| Crystal | Case | Method | Remark | Result |
|---|---|---|---|---|
| TiN(001)/amorphous HfO2/TiN(001) with an excess of 5.2 O atoms nm⁻² | Hf atom (bonded to 6 O at 2.05 to 2.19 Å; 3.0 Å from the defect's centre; 2.9 Å into the amorphous HfO2 from the electrode's outer plane) at an N vacancy (in the electrode's outer plane) in a stack | LAK ΔSCF on r2SCAN geometries | atoms' shifts narrowly missed their lab check; one small model of the interface; the stack has a lower, rebuilt form; atoms move off their sites; the frozen core made Hf's shifts 21% too large in test molecules | core-level Hf 4f binding-energy shift (relative to the same atom without the defect) -0.05 eV |
| reduced-density amorphous InGaZnO4 (ρ = 4.75 g cm⁻³) | O atom (bonded to 1 In and 2 Ga; 3.95 Å from the defect) at an O vacancy holding two H (charge +2; as one H on metal and a hydroxyl; the missing O was bonded to 2 In and 1 Zn; nearest metals In at 2.0 Å, Zn at 2.5 Å, Zn at 2.8 Å, Zn at 3.7 Å and Ga at 4.0 Å) | r2SCAN | not checked against measurements; a learned potential made the glass; includes a lasting rearrangement of the glass; without the cell's charged background, about 0.2 eV higher per unit of positive charge; with the core hole its sign may differ | initial-state O 1s binding-energy shift (relative to its element's mean in the defect-free film) 0.09 eV; initial-state O 1s binding-energy shift (relative to the same atom without the defect) 0.32 eV |
| amorphous mixed oxide of indium, gallium and zinc in the atomic proportions 2:1:2 | In atom (bonded to 5 O; to 6 O without the defect; 3.65 Å from the defect) at interstitial H (charge +1; as a hydroxyl; nearest metals Ga at 2.3 Å, Ga at 2.5 Å, Zn at 2.7 Å, Ga at 3.3 Å and In at 3.3 Å) | r2SCAN | such values missed their lab check, which had only other elements; a learned potential made the glass; includes a lasting rearrangement of the glass | quadrupole coupling C_Q of ¹¹⁵In -179 MHz; field-gradient asymmetry η 0.60 |
| cluster of 6 Bi atoms on Mo(110) | most stable configuration found, no reaction with the surface | r2SCAN+rVV10 | this method missed its lab check | binding energy per atom against isolated adatoms (positive if bound) -0.08 eV; binding energy per atom against free atoms (positive if bound) 4.32 eV; energy to split into adsorbed clusters of 4 and 2 atoms 0.23 eV; energy to split into adsorbed clusters of 3 and 3 atoms 0.24 eV |